{"formula": "BaPd2In3", "sg": "Cmcm", "xc": "r²SCAN", "average interband ε_2 from 800 to 2500 nm": 31.8, "average C_abs/V of a small sphere in water (λ = 700–1350 nm) [μm² per μm³]": 6.6, "average C_abs/V of a small sphere in water (λ = 400–700 nm) [μm² per μm³]": 21.4}
{"formula": "monoclinic Ti₃Hf₂C₄", "sg": "C2/m", "xc": "r²SCAN", "average interband ε_2 from 800 to 2500 nm": 18.7, "average C_abs/V of a small sphere in water (λ = 700–1350 nm) [μm² per μm³]": 5.4, "average C_abs/V of a small sphere in water (λ = 400–700 nm) [μm² per μm³]": 12.6}
{"formula": "hexagonal Cu₅Ge", "sg": "P6̄2m", "xc": "r²SCAN", "average interband ε_2 from 800 to 2500 nm": 34.3, "average C_abs/V of a small sphere in water (λ = 700–1350 nm) [μm² per μm³]": 2.94, "average C_abs/V of a small sphere in water (λ = 400–700 nm) [μm² per μm³]": 20.9}
{"formula": "hexagonal ZnCu₃", "sg": "P6̄m2", "xc": "r²SCAN", "average interband ε_2 from 800 to 2500 nm": 22.8, "average C_abs/V of a small sphere in water (λ = 700–1350 nm) [μm² per μm³]": 2.5, "average C_abs/V of a small sphere in water (λ = 400–700 nm) [μm² per μm³]": 20.4}
{"formula": "hexagonal AuNb₂Ta₂C₃", "sg": "P6₃/mmc", "xc": "r²SCAN", "average interband ε_2 from 800 to 2500 nm": 42.8, "average C_abs/V of a small sphere in water (λ = 700–1350 nm) [μm² per μm³]": 3.6, "average C_abs/V of a small sphere in water (λ = 400–700 nm) [μm² per μm³]": 14.5}
{"formula": "monoclinic Pt₃Sr₃Si", "sg": "C2/m", "xc": "r²SCAN", "average interband ε_2 from 800 to 2500 nm": 26.8, "average C_abs/V of a small sphere in water (λ = 700–1350 nm) [μm² per μm³]": 7.9, "average C_abs/V of a small sphere in water (λ = 400–700 nm) [μm² per μm³]": 19.1}
{"formula": "hexagonal Zr₆P₂N", "sg": "P6̄2m", "xc": "r²SCAN", "average interband ε_2 from 800 to 2500 nm": 40.7, "average C_abs/V of a small sphere in water (λ = 700–1350 nm) [μm² per μm³]": 4.3, "average C_abs/V of a small sphere in water (λ = 400–700 nm) [μm² per μm³]": 14.6}
{"formula": "rhombohedral Bi₃Sc₄Se", "sg": "R3̄m", "xc": "r²SCAN", "average interband ε_2 from 800 to 2500 nm": 18.4, "average C_abs/V of a small sphere in water (λ = 700–1350 nm) [μm² per μm³]": 5.3, "average C_abs/V of a small sphere in water (λ = 400–700 nm) [μm² per μm³]": 13.3}